* hexagonal Mo1 Se4 W1 [P-6m2], Fe on the W site (Fe_{W}), sublattice concentration 1/4: r2SCAN+rVV10 total spin magnetic moment of the cell 2 μB, largest local magnetic moment (spin contribution) 2.552 μB
* CsMnO6At [P312], neutral O interstitial, 27-atom cell: r²SCAN total spin magnetic moment of the cell 11 μB, largest local magnetic moment (spin contribution) 2.727 μB
* monoclinic Cu1 La1 Sr1 Te3 [P21/m]: GGA-PBEsol bulk modulus K 37 GPa
* tetragonal Ag1 Cu1 Sb1(001) surface [P4/nmm], thickness t = 12.6 Å: r2SCAN+SOC surface formation energy 0.50 J m-2
* tetragonal Ca1 Ge2 Pd1 Pt1 [I-4m2]: GGA-PBEsol computed band-gap energy 0.00 eV
* paolovite (Pd2Sn), Pb on the Sn site (Pb_{Sn}), sublattice concentration 1/8: GGA-PBEsol ΔE_sub 1.05 eV
* monoclinic S4 V1 Zr1(010) surface [Pc], thickness t = 6.0 Å: PBEsol+DMFT computed band-gap energy 0.00 eV
* CdHg3Se4 [I-42m]: HSE06 volume 29.4 Å^3/atom
* tetragonal Mg2 Pd9 Ta1 [P4/mmm], neutral vacant Pd site (Va_{Pd}) (site 4 of 4), cell size N_atoms = 24: r²SCAN density of states within about 0.4 eV of the Fermi energy 0.607 states/eV per atom
* PtNi3 [P63/mmc], Co substituting for Ni, 1 in 18: HSE12s (remark: doubtful: the cells may be in different spin or electronic states, so their differences needn't come from the stated change) density of states within about 0.4 eV of the Fermi energy 0.280 states/eV per atom, spin polarisation in the vicinity of the Fermi level -41.32 %, total spin magnetic moment of the cell 23.05 μB, largest local magnetic moment (spin contribution) 2.512 μB
* cubic O6 Pb1 Ra2 Te1 [Fm-3m]: MS-B86bl average electron effective mass 0.36 mₑ
* rhombohedral Mg1 O8 Zn7 [R3m], Al on the Zn site (Al_{Zn}) (site 1 of 7), sublattice concentration 1/21: r²SCAN a-axis lattice constant 3.222 Å, lattice parameter c 62.97 Å, ⟨d_NN⟩ (dopant site, 4-fold coordination) 1.794 Å, relative change in volume per atom -0.044 %
* cubic In7 Ir3 [Im-3m], Ru on the Ir site (Ru_{Ir}), sublattice concentration 1/12: BEEF-vdW (remark: doubtful: the k-mesh, or the interpolation on it, may be too coarse) ΔE_sub 0.73 eV
* rhombohedral Co3 Rh2 [R-3m]: SevenNet-l3i5 (machine-learned potential) G_Hill 91.14 GPa, VRH Young's modulus 240.1 GPa, C11 376.9 GPa, C12 166.5 GPa, C13 119.0 GPa, C33 404.6 GPa
* PdAu3Ag5Sn3 [P3m1], neutral Pd vacancy, 48-atom cell, from the pure elements: GGA-PBEsol formation energy E_f 1.09 eV
* RbCuO2 [Cmcm], (100) surface, 12.1 Å film: HSE06 computed band-gap energy 2.48 eV